DFT results

Calculations on the second activated complex formed as HF acts with H3O⁺ to break the Ti–O bond of Ti(OH)2F-OTi(OH)3 (a cluster mimicking TiO2) in aqueous solution (3 further explicit waters, etchant at 1 mol/L, its parts already together, a path on which the metal first binds the new group; at this point: Ti-O breaks) with B3LYP-D4/C-PCM yield a Ti-O distance (bond to the leaving group) of 3.030 Å and a magnitude of the imaginary frequency of 34 cm-1.